Computed values

When FeSi [Pm-3m] is calculated with DFT-r2SCAN, the Raman scattering efficiency of the most intense mode is 0 ×10⁻⁹ per cm per sr and the Raman efficiency summed over all modes is 0 ×10⁻⁹ per cm per sr.

When CsCl-type MnRh is calculated with DFT-r2SCAN, the Raman scattering efficiency of the most intense mode is 0 ×10⁻⁹ per cm per sr and the Raman efficiency summed over all modes is 0 ×10⁻⁹ per cm per sr.